Simulation summary

Calculations on Au substituting for Ag in RbLiAg2Br4 (I222) (1 in 8) with HSE yield a calculated widest band gap in the vicinity of the Fermi level of 3.029 eV and a calculated electronic gap between occupied and empty levels of 3.029 eV. Calculations on Sb substituting for S (site 1 of 3) in Zn2SSe (Pm) (1 in 6) with mBJ (remark: doubtful) yield a calculated widest band gap in the vicinity of the Fermi level of 1.643 eV. Calculations on a neutral vacant Ga site (next to 2 P and 2 Sb) in monoclinic Al4Ga3P3Sb4 (Cm, No. 8) (simulation box of 42 atoms) with HSE yield a calculated widest band gap in the vicinity of the Fermi level of 0.774 eV and a calculated electronic gap between occupied and empty levels of 0.000 eV. Calculations on P at the S position (next to 3 Cd and 1 Zn) in monoclinic Cd2HgS4Zn (Pm, No. 6) (doped with 25% phosphorus) with r²SCAN yield a calculated widest band gap in the vicinity of the Fermi level of 0.425 eV and a calculated electronic gap between occupied and empty levels of 0.000 eV. Calculations on kesterite-type Cu2Se4SnZn with HSE (remark: doubtful) yield a calculated widest band gap in the vicinity of the Fermi level of 0.797 eV. Experimentally, Cu2Se4SnZn (I-4) has a band gap of 1.0 eV (tetragonal). With MS1, we obtain for trigonal Ac2O3 (P-3m1, No. 164) a calculated widest band gap in the vicinity of the Fermi level of 4.082 eV and a calculated electronic gap between occupied and empty levels of 4.082 eV. Calculations on HgZnSeTe (Pm) with r²SCAN yield a calculated widest band gap in the vicinity of the Fermi level of 0.227 eV and a calculated electronic gap between occupied and empty levels of 0.227 eV. Calculations on SrSnF6 (R-3) with r²SCAN+rVV10 yield a calculated widest band gap in the vicinity of the Fermi level of 6.632 eV and a calculated electronic gap between occupied and empty levels of 6.632 eV. Calculations on Se at the I position in rhombohedral CaI2 (R-3m, No. 166) (substitution level 1/24) with HSE06+D3 yield a calculated widest band gap in the vicinity of the Fermi level of 3.003 eV, a calculated electronic gap between occupied and empty levels of 1.658 eV and a total magnetic moment per cell of 1 μB. In the lab, undoped CaI2 (P-3m1) shows a band gap of 6.0 eV. Calculations on orthorhombic ordered In0.75Al0.25As (Amm2, No. 38) with HSE yield a calculated widest band gap in the vicinity of the Fermi level of 0.873 eV and a calculated electronic gap between occupied and empty levels of 0.873 eV. Calculations on neutral Se on the Te site in tetragonal ordered CaSe0.5Te0.5 (P4/mmm, No. 123) (simulation box of 32 atoms) with AK13 yield a calculated widest band gap in the vicinity of the Fermi level of 3.114 eV and a calculated electronic gap between occupied and empty levels of 3.114 eV. With AM05, we obtain for the neutral Cu interstitial in orthorhombic As5Ga6InP2 (Imm2, No. 44) (simulation box of 28 atoms) a calculated widest band gap in the vicinity of the Fermi level of 0.502 eV and a calculated electronic gap between occupied and empty levels of 0.000 eV. Calculations on a neutral vacant P site (site 1 of 4) in rhombohedral Al2InP3 (R3, No. 146) (simulation box of 48 atoms) with r²SCAN yield a calculated widest band gap in the vicinity of the Fermi level of 1.351 eV and a calculated electronic gap between occupied and empty levels of 0.000 eV. Calculations on monoclinic BeSe2Zn (Cm, No. 8) with r²SCAN yield a calculated widest band gap in the vicinity of the Fermi level of 3.006 eV and a calculated electronic gap between occupied and empty levels of 3.006 eV. Calculations on In at the Cd position in orthorhombic ordered Cd0.5Zn0.5O (Cmmm, No. 65) (substitution level 1/8) with HSE yield a calculated widest band gap in the vicinity of the Fermi level of 1.325 eV and a calculated electronic gap between occupied and empty levels of 0.000 eV. With revM06, we obtain for Gd6MoO12 (R-3) a calculated widest band gap in the vicinity of the Fermi level of 5.240 eV, a calculated electronic gap between occupied and empty levels of 5.240 eV and a largest local magnetic moment (spin contribution) of 6.919 μB.